DFT results

r²SCAN predicts that a •N≡Ga3 center near the interface of Si3N4 on GaN(1-100) (in the GaN, 1.1 Å away from interface 2) (remark: one site in one model; shallow levels aren't counted) has a stable charge state at the VBM of GaN of 0.00 e and a favored charge state under n-type-limit conditions, E_F = E_C of GaN of -1 e. r²SCAN predicts that the F-decorated V_N near the interface between Al2O3 and GaN(0001) (4.1 Å from the Al2O3/Ga-face GaN(0001) interface (interface 1), on the GaN side) (remark: one site in one model; shallow levels aren't counted) has a stable charge state at the VBM of GaN of 2 e and a favored charge state under n-type-limit conditions, E_F = E_C of GaN of 0.00 e. r²SCAN gives a near-interface O vacancy complexed with 2 H atoms at SiO2/GaN(1-100) (0.7 Å into the a-SiO2 from interface 1) (remark: one site in one model; shallow levels aren't counted; includes a wider rearrangement of the stack) a stable charge state at the VBM of GaN of 2 e and a favored charge state under n-type-limit conditions, E_F = E_C of GaN of 0.00 e. HSE predicts that a gallium vacancy near the interface of HfO2 with the (0001) surface of GaN (depth 0.9 Å in GaN, interface 1 = Ga-polar (0001) GaN meeting HfO2, 3 N + 1 O nearest neighbours) (remark: one site in one model; shallow levels aren't counted; the defect moves or rebonds away from this site; includes a wider rearrangement of the stack) has a stable charge state at the VBM of GaN of 4 e and a favored charge state under n-type-limit conditions, E_F = E_C of GaN of -3 e.